{"formula": "α-quartz SiO2(0001) surface with 9.7 geminal OH groups per nm²", "case": "etch step (*O)2SiF(OH) + HF(g) → (*O)2SiF2 + H2O(g) (HF replacing OH), 1.44 nm² surface cell", "xc": "HSE06-D3(BJ)//r2SCAN+rVV10 with a CCSD(T) cluster correction", "remark": "not checked against measurements", "pre-reaction adsorption energy (negative = favorable) [eV]": -0.47, "overall reaction energy (isolated reactants to isolated products) [eV]": 0.09, "reaction energy from separated reactants to adsorbed products [eV]": -0.15, "desorption energy E_des of the volatile product [eV]": 0.24}
{"formula": "biaxially strained Cl-covered Si(001)-(2×1), ε = −3.0%", "case": "reaction H(g) + Cl* → HCl(g) (abstraction by a radical) at a surface Si atom, 2.22 nm² surface cell", "xc": "r2SCAN+rVV10", "remark": "not checked against measurements", "adsorption energy prior to reaction, negative for binding [eV]": -0.06, "reaction energy ΔE, separated reactants → separated products [eV]": -0.39, "reaction energy from separated reactants to adsorbed products, before desorption [eV]": -0.59, "desorption energy E_des (gaseous product) [eV]": 0.20}